crystal, case, theory, remark, theoretical tensile strength from the maximum of the normal stress–strain curve [GPa]
Σ51 (117)[1-10] symmetric tilt grain boundary in fcc Cu, "mode I loading normal to the GB, 0 K, lateral lattice clamped, bicrystal with 48 sites, narrowest span 2.5 Å, interboundary distance 12 Å, 450 eV cutoff", DFT-r2SCAN, not checked against measurements; usually a few % past an instability, 17.5